Calculated properties

PBE+D3 predicts that orthorhombic ZnGeN2 (Pna21) (+1% biaxial strain in the (001) plane) has an orientationally averaged effective hole mass (harmonic average) of 0.425 m_0, a strain energy per atom of 2.608 meV atom⁻¹ and an average of the two in-plane principal stresses (tension taken as positive) of 3.535 GPa.